Simulation summary

intermediate complex in the ligand exchange RuOF₄ + AlI₃ → RuOF₃I + AlFI₂ in the gas phase, singlet state, after bond formation but before bond cleavage; PW6B95-D3(BJ)//ωB97X-D3(BJ) (remark: not checked against measurements); relative enthalpy at 298 K (vs. separated reactants): -149.1 kJ/mol